[optB88-vdW//r²SCAN+rVV10] bare W(110), tetraisopropoxohafnium adsorbed on a full inhibitor layer of acetic acid (bound by AcOH → C2H3O2* + ½ H2; 7.4 per nm²), less one molecule per cell,, 1.48 nm² cell (remark: not checked against measurements): molecular adsorption energy (negative if bound) = -1.02 eV